DFT results

Compound  Space group  Theory  Result
InNi$_4$Sn$_3$Y$_2$  P-4m2  r²SCAN  interband ε2 (0.5 eV) 56; interband ε2 (0.75 eV) 28; interband ε2 (1 eV) 18; interband ε2 (1.25 eV) 14; interband ε2 (1.5 eV) 13; interband ε2 (2 eV) 10
Ba2Ag3Al4Ge  P-4m2  r²SCAN  interband ε2 (3 eV) 11; interband ε2 (5 eV) 5.2
BaBi$_3$Ga  Pmn2$_1$  r²SCAN+rVV10  interband ε2 (0.5 eV) 62; interband ε2 (0.75 eV) 59; interband ε2 (1 eV) 37; interband ε2 (1.25 eV) 30; interband ε2 (1.5 eV) 26; interband ε2 (2 eV) 15
BaMg2Pt2  I4/mmm  r²SCAN  interband ε2 (0.5 eV) 52; interband ε2 (0.75 eV) 36; interband ε2 (1 eV) 34; interband ε2 (1.25 eV) 17; interband ε2 (1.5 eV) 10; interband ε2 (2 eV) 11
AuSn$_2$Zr  P4/mmm  r²SCAN  interband ε2 (3 eV) 14; interband ε2 (5 eV) 9.0
CoPt$_2$W  I4/mmm  r²SCAN  interband ε2 (3 eV) 29; interband ε2 (5 eV) 9.4
Al$_3$Ca$_3$PtSn$_2$  P-62m  r²SCAN  interband ε2 (0.5 eV) 8.8; interband ε2 (0.75 eV) 7.0; interband ε2 (1 eV) 15; interband ε2 (1.25 eV) 31; interband ε2 (1.5 eV) 31; interband ε2 (2 eV) 26
Au$_2$CuY$_3$  P-3m1  r²SCAN  interband ε2 (0.5 eV) 64; interband ε2 (0.75 eV) 50; interband ε2 (1 eV) 27; interband ε2 (1.25 eV) 12; interband ε2 (1.5 eV) 6.4; interband ε2 (2 eV) 5.0